HSE06 run on LaInSe2 [R3m] finished: calculated smallest valence-to-conduction band gap at the same k-point = 2.273 eV
r2SCAN run on OTi6 [P-31c], +1.2% biaxial strain in the (10-10) plane finished: electronic density of states near the Fermi level (within about 0.4 eV) = 0.768 states/eV per atom, strain-induced change in total energy = 1.737 meV/atom, mean in-plane normal stress in the tension-positive convention = 2.059 GPa
PBEsol+DMFT run on FeCoSi [Pnma], -1.2% biaxial strain in the (010) plane finished: calculated electronic band gap = 0.0 eV
r2SCAN run on BFe3 [Pnma], +1% biaxial strain in the (010) plane (remark: doubtful) finished: strain-induced change in total energy = 2.043 meV/atom, mean in-plane normal stress in the tension-positive convention = 3.281 GPa